First-principles data

A surface Al atom (bonded to 3 N, and to N of the adsorbate; 1.6 Å below the adsorbate-free surface's top heavy atom; one of 2 alike) beside intact adsorbed Hf(NMe2)4 on AlN(0001) with 0.75 F per top-layer Al atom (adsorbate coverage of 1.00 per nm²) was studied in r2SCAN ΔSCF on r2SCAN+rVV10 geometries (remark: its lab check passed, but had no case like this; the slab has an unscreened polarization field; partly dissociated, with a bond stretched by over 18%; a bond of the surface opens), where its final-state (screening) part of the Al 2p3/2 shift (relative to the substrate's own line) equals 0.00 eV.